Calculated properties

r2SCAN+rVV10 gives trigonal MoWTe3Se in P3m1 (for T = 600 K) a phonon frequency at 50% of cumulative κ_lat (grain size 100 nm) of 63 cm-1 and a phonon frequency at 90% of cumulative κ_lat (grain size 100 nm) of 103 cm-1.
r2SCAN+rVV10 and HSE06 predicts that RbGdS2 in R-3m has a strongest IR peak position of 175 cm-1, an intensity of the strongest infrared line of 1124 km/mol, a ΣI_IR of 1394 km/mol and a largest ωLO among the polar modes of 293 cm-1.
r2SCAN+rVV10 gives monoclinic ZrTeSe4 in P2/m (for T = 300 K) a 50% quantile of the κL-weighted phonon frequency distribution of 30 cm-1 and a 90% quantile of the κL-weighted phonon frequency distribution of 89 cm-1.
r2SCAN + SOC predicts that monoclinic Hg2MgTe3 in Cc (remark: The undoped crystal's own electrons and holes change the coefficient by 10 μV/K or more up to 10¹⁸ per cm³ at 600 K and up to 10¹⁹ at 900 K, and the second set's often at heavier doping and lower temperature too. Those values, of which some even have their sign reversed, hang on the gap, and on giving electrons and holes the same relaxation time. r2SCAN usually makes a gap too narrow. HSE06 gives these bands a gap of 0.77 eV) has an intrinsic Seebeck coefficient at 300 K with DOS scattering of -744 μV/K, an intrinsic Seebeck coefficient at 600 K with DOS scattering of -360 μV/K and an intrinsic Seebeck coefficient at 900 K with DOS scattering of -235 μV/K.